r²SCAN+rVV10 run on Bi₃Te₂Se₂ (C2/m) finished: states at Fermi level with spin-orbit coupling = 0.52 per eV per atom
r²SCAN+rVV10 run on Ba₂Ge₂Bi (Cmmm) finished: states at Fermi level with spin-orbit coupling = 0.42 per eV per atom
DFT-r2SCAN run on Hf₃Co₂Ni₃ intermetallic (P6̄2m) finished: states at Fermi level with spin-orbit coupling = 0.66 per eV per atom, cohesive energy with spin-orbit coupling = 5.42 eV/atom
DFT-r2SCAN run on GdIr₃B₂ (gadolinium iridium boride) (P6/mmm) finished: states at Fermi level with spin-orbit coupling = 0.14 per eV per atom
DFT-r2SCAN run on Ba4Au3Al (Pmm2) finished: states at Fermi level with spin-orbit coupling = 0.65 per eV per atom
DFT-r2SCAN run on Mg3Rh4Sb (R-3m) finished: states at Fermi level with spin-orbit coupling = 0.22 per eV per atom
DFT-r2SCAN run on GdPtAl intermetallic (Pnma) finished: states at Fermi level with spin-orbit coupling = 0.48 per eV per atom
r²SCAN+rVV10 run on LaGdPI2 (P3m1) finished: states at Fermi level with spin-orbit coupling = 0.30 per eV per atom
r²SCAN+rVV10 run on CdTl₂SnPo₄ (I4̄2m) finished: states at Fermi level with spin-orbit coupling = 0.012 per eV per atom
DFT-r2SCAN run on Y₂RuIrZn intermetallic (Imm2) finished: states at Fermi level with spin-orbit coupling = 0.61 per eV per atom, cohesive energy with spin-orbit coupling = 5.03 eV/atom
DFT-r2SCAN run on Fe₆Rh₅Pt intermetallic (P2/m) finished: states at Fermi level with spin-orbit coupling = 0.75 per eV per atom, cohesive energy with spin-orbit coupling = 5.14 eV/atom
DFT-r2SCAN run on ThPtGa (P-62m) finished: states at Fermi level with spin-orbit coupling = 0.32 per eV per atom
DFT-r2SCAN run on BiAm₃Ru₄O₁₄ (bismuth americium ruthenium oxide) (R3̄m) finished: states at Fermi level with spin-orbit coupling = 0.36 per eV per atom
DFT-r2SCAN run on Ca₂CuAuAs₂ (calcium copper gold arsenide) (P6̄m2) finished: states at Fermi level with spin-orbit coupling = 0.015 per eV per atom
DFT-r2SCAN run on YHfPd₂ intermetallic (R3̄m) finished: states at Fermi level with spin-orbit coupling = 0.72 per eV per atom
r²SCAN+U run on FeTiIrO₆ (iron titanium iridium oxide) (P3̄1c) finished: states at Fermi level with spin-orbit coupling = 0.19 per eV per atom
DFT-r2SCAN run on Mn₂Pd₈Pt intermetallic (C2/m) finished: states at Fermi level with spin-orbit coupling = 0.90 per eV per atom
DFT-r2SCAN run on Ni₄Pt₅ intermetallic (C2/m) finished: states at Fermi level with spin-orbit coupling = 1.13 per eV per atom, cohesive energy with spin-orbit coupling = 4.97 eV/atom
DFT-r2SCAN run on Sr₂Ag₃AuIn₄ intermetallic (P4̄m2) finished: states at Fermi level with spin-orbit coupling = 0.44 per eV per atom
r²SCAN+rVV10 run on CaScBi₂ intermetallic (R3̄m) finished: states at Fermi level with spin-orbit coupling = 0.47 per eV per atom
DFT-r2SCAN run on LaW₂B₆ (lanthanum tungsten boride) (Immm) finished: states at Fermi level with spin-orbit coupling = 0.28 per eV per atom, cohesive energy with spin-orbit coupling = 6.71 eV/atom
DFT-r2SCAN run on Y₂MnPt₃Ga₄ intermetallic (P4̄m2) finished: states at Fermi level with spin-orbit coupling = 0.54 per eV per atom
DFT-r2SCAN run on AcAuSi (actinium gold silicide) (P6₃/mmc) finished: states at Fermi level with spin-orbit coupling = 0.34 per eV per atom
r²SCAN+rVV10 run on MgIn₆Bi₂ intermetallic (C2/c) finished: states at Fermi level with spin-orbit coupling = 0.43 per eV per atom